Computed values

When an O atom (bonded to 3 In and 1 Zn; 3.31 Å from the defect) at an O vacancy (charge +2; the missing O was bonded to 2 In and 1 Zn; nearest metals In at 1.9 Å, In at 2.3 Å, Zn at 2.4 Å, Ga at 3.4 Å and Ga at 3.5 Å) in glassy InGaZnO<sub>4</sub> is calculated with r²SCAN (remark: such values missed their lab check; a learned potential made the glass; includes a lasting rearrangement of the glass), the quadrupole coupling C_Q of ¹⁷O is -0.88 MHz and the field-gradient asymmetry η is 0.35.